Simulation summary

## pristine NiSi(010) in the Pnma setting with b as the smallest lattice parameter, surface Ni atom (bonded to 4 Si, and to S of the adsorbate; 0.1 Å above the adsorbate-free surface's top heavy atom) beside reacted SOCl2 (split into OS (on Ni and Si) and 2 × Cl (on Si)), surface coverage 0.89 nm⁻²
r2SCAN on r2SCAN+rVV10 geometries results
remark: the thin slab distorts; the surface is metastable, as it has a lower form; other products may be lower
Bader charge of Ni (ground state): -0.31 e
Bader charge of Ni (with the core hole, counting its charge): 0.03 e

## bare NiAl(110) surface, surface Ni atom (bonded to 6 Al and 4 Ni, and to C of the adsorbate; level with the adsorbate-free surface's top heavy atom; one of 2 alike) beside intact adsorbed W(CO)6, surface coverage 1.08 nm⁻²
r2SCAN on r2SCAN+rVV10 geometries results
remark: at best metastable, as a reacted form is lower
Bader charge of Ni (ground state): -1.22 e
Bader charge of Ni (with the core hole, counting its charge): -0.57 e

## single Ni atom on freestanding h-BN monolayer with a 21.8° tilt grain boundary of pentagon-heptagon (5-7) pairs containing N-N bonds, adsorbed from below
r2SCAN+rVV10 results
Bader charge of Ni: 0.69 e
Hirshfeld moment of Ni: 0.00 μB
net spin moment: 0 μB
shortest Ni-N distance: 1.73 Å